- fluorinated ZnO(10-10) surface of wurtzite, 11.9 F per nm², Si atom (in H2ISi; bonded to 2 H and I, and to F of the surface) of reacted SiH2I2 (split into FH2ISi (with F from the slab, with no bond to the surface) and I (on Zn)), surface concentration Γ = 0.75 nm⁻²: PBEsol ΔSCF on r2SCAN+rVV10 geometries (remark: not checked against measurements; the surface is metastable, as it has a lower form; other products may be lower) core-level Si 2p3/2 binding-energy shift (relative to Si bonded to 2 H and 2 I in gaseous SiH2I2) 0.21 eV
- bare, unpassivated (-111) surface of the monoclinic polymorph of ZrO2, Si atom (in CH3Cl2Si; bonded to C and 2 Cl, and to O of the surface) of reacted SiMeCl3 (split into CH3Cl2Si (on O and Zr) and Cl (on Zr)), surface concentration Γ = 0.75 nm⁻²: HSE06 ΔSCF on r2SCAN+rVV10 geometries (remark: not checked against measurements; other products may be lower) core-level Si 2p3/2 binding-energy shift (relative to Si bonded to C and 3 Cl in gaseous SiMeCl3) -1.08 eV
- Al2O3 (amorphous, 7.2 surface F per nm²), Si atom (bonded to 2 H and 2 I) of intact adsorbed SiH2I2, surface concentration Γ = 0.90 nm⁻²: r2SCAN ΔSCF on r2SCAN+rVV10 geometries (remark: not checked against measurements; one small patch, and a learned potential made the glass; the surface is metastable, as it has a lower form) core-level Si 2p3/2 binding-energy shift (relative to Si bonded to 2 H and 2 I in gaseous SiH2I2) 0.09 eV, initial-state part of the Si 2p3/2 shift (relative to Si bonded to 2 H and 2 I in gaseous SiH2I2) 0.84 eV, final-state (screening) part of the Si 2p3/2 shift (relative to Si bonded to 2 H and 2 I in gaseous SiH2I2) -0.75 eV
- uncovered (111) face of copper, Si atom (in SiH2; bonded to 2 H, and to 3 Cu of the surface) of the adsorbed product of the step SiH3* → SiH2* + H* (earlier: SiH4 dissociates at its bond to H), surface concentration Γ = 1.14 nm⁻²: RPBE ΔSCF on r2SCAN+rVV10 geometries (remark: not checked against measurements; the product may have lower forms) core-level Si 2p3/2 binding-energy shift (relative to Si bonded to 4 H in gaseous SiH4, after adding the adsorbate-free surface's work function) -3.25 eV
- β-Si3N4(0001) termination carrying 6.0 NH2 + 6.0 NH per nm², Si atom (in a molecule with no bond to the surface; bonded to 2 H and 2 N) of intact adsorbed SiH2(NHtBu)2, surface concentration Γ = 0.67 nm⁻²: PBEsol ΔSCF on r2SCAN+rVV10 geometries (remark: not checked against measurements) core-level Si 2p3/2 binding-energy shift (relative to Si bonded to 2 H and 2 N in gaseous SiH2(NHtBu)2) -1.13 eV
- clean (010)-oriented NiSi surface (Pnma convention, b shorter than a and c), Si atom (bonded to 2 F, and to 2 Si of the surface) of intact adsorbed SiF2, surface concentration Γ = 0.89 nm⁻²: PBEsol ΔSCF on r2SCAN+rVV10 geometries (remark: not checked against measurements; the thin slab distorts; the surface is metastable, as it has a lower form; at best metastable, as a reacted form is lower) core-level Si 2p3/2 binding-energy shift (relative to Si bonded to 2 F in gaseous SiF2, after adding the adsorbate-free surface's work function) -4.47 eV
- bare Si(100), with buckled dimers (p(2×2)), Si atom (in Cl3Si; bonded to 3 Cl, and to Si of the surface) of the adsorbed product of the step SiCl3* → SiCl2* + Cl* (earlier: Si2Cl6 dissociates at its bond to SiCl3; SiCl3 = trichlorosilyl), coverage 0.85 per nm²: HSE06 ΔSCF on r2SCAN+rVV10 geometries (remark: not checked against measurements; the product may have lower forms) core-level Si 2p3/2 binding-energy shift (relative to Si bonded to 3 Cl and Si in gaseous Si2Cl6) -1.86 eV
- bare AlN(10-10), Si atom (in C2H8NSi; bonded to 2 H and N, and to N of the surface) of reacted SiH3(NMe2) (split into C2H8NSi (on Al and N) and H (on Al)), coverage 1.08 per nm²: HSE06 ΔSCF on r2SCAN+rVV10 geometries (remark: not checked against measurements; other products may be lower) core-level Si 2p3/2 binding-energy shift (relative to Si bonded to 3 H and N in gaseous SiH3(NMe2)) -0.33 eV
- fluorinated (-111) surface of monoclinic HfO2 with 18.3 F atoms per nm², Si atom (bonded to H and 3 N) of intact adsorbed SiH(NMe2)3, surface concentration Γ = 0.76 nm⁻²: PBEsol ΔSCF on r2SCAN+rVV10 geometries (remark: not checked against measurements; the surface is metastable, as it has a lower form; a bond of the surface opens) core-level Si 2p3/2 binding-energy shift (relative to Si bonded to H and 3 N in gaseous SiH(NMe2)3) 2.90 eV
- distorted form of the adsorbate-free c-TaN(100) surface, Si atom (bonded to 2 H and N, and to N of the surface) of intact adsorbed trisilylamine, surface concentration Γ = 0.65 nm⁻²: r2SCAN ΔSCF on r2SCAN+rVV10 geometries (remark: not checked against measurements; the thin slab distorts; the surface is metastable, as it has a lower form; the slab is probably too thin, so it may be 0.4 eV off; at best metastable, as a reacted form is lower; a bond of the surface opens) core-level Si 2p3/2 binding-energy shift (relative to Si bonded to 3 H and N in gaseous SiH3(NSi2H6), after adding the adsorbate-free surface's work function) -2.29 eV, initial-state part of the Si 2p3/2 shift (relative to Si bonded to 3 H and N in gaseous SiH3(NSi2H6), after adding the adsorbate-free surface's work function) 0.32 eV, final-state (screening) part of the Si 2p3/2 shift (relative to Si bonded to 3 H and N in gaseous SiH3(NSi2H6), after adding the adsorbate-free surface's work function) -2.61 eV
- pristine bixbyite-type In2O3(111), Si atom (in ClH2Si; bonded to 2 H and Cl, and to O of the surface) of reacted SiH2Cl2 (split into ClH2Si (on O) and Cl (on In)), surface concentration Γ = 0.56 nm⁻²: PBEsol ΔSCF on r2SCAN+rVV10 geometries (remark: not checked against measurements; other products may be lower) core-level Si 2p3/2 binding-energy shift (relative to Si bonded to 2 H and 2 Cl in gaseous SiH2Cl2) -1.20 eV
- bare CoSi2(111), ending in a Si-Co-Si trilayer, Si atom (in I2Si; bonded to 2 I, and to Co and Si of the surface) of reacted SiI4 (split into I2Si (on Co and Si) and 2 × I (on Co and Si)), coverage 0.91 per nm²: PBEsol ΔSCF on r2SCAN+rVV10 geometries (remark: not checked against measurements; other products may be lower) core-level Si 2p3/2 binding-energy shift (relative to Si bonded to 4 I in gaseous SiI4, after adding the adsorbate-free surface's work function) -3.26 eV
- uncovered (111) face of iridium, Si atom (bonded to 2 C and 2 Cl) of intact adsorbed SiMe2Cl2, surface concentration Γ = 0.98 nm⁻²: RPBE ΔSCF on r2SCAN+rVV10 geometries (remark: not checked against measurements; at best metastable, as a reacted form is lower) core-level Si 2p3/2 binding-energy shift (relative to Si bonded to 2 C and 2 Cl in gaseous SiMe2Cl2, after adding the adsorbate-free surface's work function) -0.93 eV
- bare 4H-SiC(11-20), Si atom (in C4H12NSi; bonded to 2 C and N, and to C of the surface) of reacted SiMe3(NMe2) (split into C4H12NSi (on C and Si) and CH3 (on Si)), coverage 0.93 per nm²: HSE06 ΔSCF on r2SCAN+rVV10 geometries (remark: not checked against measurements; other products may be lower) core-level Si 2p3/2 binding-energy shift (relative to Si bonded to N and 3 C in gaseous SiMe3(NMe2)) 0.98 eV
- bare TiN(100) surface, Si atom (bonded to 2 Cl, and to N and Ti of the surface) of intact adsorbed SiCl2, surface concentration Γ = 0.86 nm⁻²: PBEsol ΔSCF on r2SCAN+rVV10 geometries (remark: not checked against measurements) core-level Si 2p3/2 binding-energy shift (relative to Si bonded to 2 Cl in gaseous SiCl2, after adding the adsorbate-free surface's work function) -5.17 eV
- Ge(100)-(2×1), with one OH and one H on each dimer, and every OH on the same side of the row, Si atom (in Cl3Si; bonded to 3 Cl, and to O of the surface) of reacted SiHCl3 (split into Cl3HOSi (with OH from the slab, with no bond to the surface) and H (on Ge)), coverage 0.78 per nm²: HSE06 ΔSCF on r2SCAN+rVV10 geometries (remark: not checked against measurements; other products may be lower) core-level Si 2p3/2 binding-energy shift (relative to Si bonded to H and 3 Cl in gaseous SiHCl3) -1.20 eV
- bare Co(0001), Si atom (bonded to 3 H and N, and to 3 Co of the surface; one of 2 alike) of intact adsorbed trisilylamine, coverage 1.19 per nm²: RPBE ΔSCF on r2SCAN+rVV10 geometries (remark: not checked against measurements; at best metastable, as a reacted form is lower) core-level Si 2p3/2 binding-energy shift (relative to Si bonded to 3 H and N in gaseous SiH3(NSi2H6), after adding the adsorbate-free surface's work function) -1.86 eV
- uncovered (111) face of platinum, Si atom (in ClH2Si; bonded to 2 H and Cl, and to Pt of the surface) of the adsorbed product of the step SiH2Cl2 → SiH2Cl* + Cl*, surface concentration Γ = 0.94 nm⁻²: r2SCAN ΔSCF on r2SCAN+rVV10 geometries (remark: not checked against measurements; the program warned about the relaxation's electronic state; the product may have lower forms) core-level Si 2p3/2 binding-energy shift (relative to Si bonded to 2 H and 2 Cl in gaseous SiH2Cl2, after adding the adsorbate-free surface's work function) -2.91 eV, initial-state part of the Si 2p3/2 shift (relative to Si bonded to 2 H and 2 Cl in gaseous SiH2Cl2, after adding the adsorbate-free surface's work function) -0.07 eV, final-state (screening) part of the Si 2p3/2 shift (relative to Si bonded to 2 H and 2 Cl in gaseous SiH2Cl2, after adding the adsorbate-free surface's work function) -2.84 eV
- (2×1)-reconstructed bare diamond(100) surface with unbuckled dimers, Si atom (in SiH3; bonded to 3 H, and to C of the surface) of reacted SiH4 (split into SiH3 (on C) and H (on C)), surface concentration Γ = 0.99 nm⁻²: PBEsol ΔSCF on r2SCAN+rVV10 geometries (remark: not checked against measurements; other products may be lower) core-level Si 2p3/2 binding-energy shift (relative to Si bonded to 4 H in gaseous SiH4) -1.20 eV